crystal  method  remark  result
single Rh atom adsorbed on Cu(110)  RPBE  the same calculation in r2SCAN+rVV10 missed its lab check on barriers  ΔE_hop, easy direction 0.380 eV; E_a for hopping along the second-fastest diffusion direction 1.812 eV; exchange diffusion barrier with a surface atom 0.322 eV
a single Cl adatom on Ru(0001)  RPBE  the same calculation in r2SCAN+rVV10 missed its lab check on barriers  ΔE_hop, easy direction 0.167 eV